DFT-r2SCAN run on Ca3MgHf3ZrO12 (P1) finished: smallest cell that fits Ge(001) within 2% = 64 Å², strain at the best simple match to Ge(001) = 1.4 %